Simulation summary

Calculations on CsTmSiS4 (P212121, no. 19) with r²SCAN+rVV10 yield an energy of formation of -1.68 eV/atom. Calculations on Pb2ReO5 (P2/c, no. 13) with r2SCAN yield an energy of formation of -1.50 eV/atom. With r2SCAN, we obtain for HfNbMo2 (Fm-3m, no. 225) an energy of formation of -0.03 eV/atom. With r2SCAN, we obtain for SrCa2Cu6 (P6/mmm, no. 191) an energy of formation of -0.05 eV/atom. Calculations on Sc2AsTe (R-3m, no. 166) with r2SCAN yield an energy of formation of -1.51 eV/atom. Calculations on Ti2Sn (I4/mmm, no. 139) with r2SCAN yield an energy of formation of -0.34 eV/atom. With r2SCAN, we obtain for Sc5Ni2Ir (I4/mcm, no. 140) an energy of formation of -0.57 eV/atom. With r²SCAN+rVV10, we obtain for Tl3NbSe2S2 (Fmm2, no. 42) an energy of formation of -0.73 eV/atom. With r2SCAN, we obtain for ScTa2Pt9 (P4/mmm, no. 123) an energy of formation of -0.83 eV/atom. Calculations on Ba3Zr2Se7 (I4/mmm, no. 139) with r²SCAN+rVV10 yield an energy of formation of -1.99 eV/atom. With r²SCAN+rVV10, we obtain for Sc3Br7Cl (Cm, no. 8) an energy of formation of -1.96 eV/atom. With r2SCAN, we obtain for YAuZn11 (C2/m, no. 12) an energy of formation of -0.24 eV/atom. With r²SCAN+rVV10, we obtain for K6BrCl5 (C2/m) an energy of formation of -2.23 eV/atom. With r2SCAN, we obtain for Ba3Bi2(PO4)4 (C2/c, no. 15) an energy of formation of -2.65 eV/atom. With r²SCAN+rVV10, we obtain for BaSr2InN (P4/mmm, no. 123) an energy of formation of -0.60 eV/atom. Calculations on LaCo2Al2B (P4/mmm, no. 123) with r2SCAN yield an energy of formation of -0.40 eV/atom.